DFT results

1. ordered GaP0.4Sb0.6 (Imm2), (010) surface plane, film thickness 10.3 Å: r²SCAN+D3(BJ)-ATM conduction band minimum below the vacuum level 4.27 eV
2. Sc2AsO (R-3m): PBEsol DOS near EF (about ±0.4 eV) 0.396 states/eV per atom, isotropic shear modulus μ (Hill approximation) 66.56 GPa, Young's modulus (Voigt–Reuss–Hill average) 169.2 GPa, elastic modulus C11 184.5 GPa, elastic modulus C12 84.30 GPa, elastic modulus C13 90.40 GPa
3. SrLaAu3 (Cmcm), (001) surface plane, film thickness 4.6 Å: r2SCAN work function Φ 3.46 eV
4. keithconnite (Pd20Te7), point defect Br_Te (12-fold site), substituted fraction x = 1/14: vdW-DF2 (remark: doubtful: it includes the strain energy of another functional's geometry) energy of substitution 0.46 eV
5. CdAs2 (P41212), (100) surface, 8.4 Å film: mTASK E_vac − E_VBM 4.27 eV
6. Pt5AlSn (P4/mmm), neutral point defect Pt_i, periodic cell with 28 atoms: SG4 DOS near EF (about ±0.4 eV) 0.442 states/eV per atom
7. ScCo4Al8 (Immm), Hg substituting for Al (next to 5 Al, 4 Co and 1 Sc), 1 in 16: HSE06 energy of substitution 1.40 eV
8. graphite (C) (P63/mmc), Zn substituting for C (site 1 of 2), 1 in 48: LDA (remark: doubtful: the moment doesn't fit the electron count, so bands are partly filled on this k-mesh) net μ_spin per cell 1.417 μ_B, largest atomic spin magnetic moment 0.258 μ_B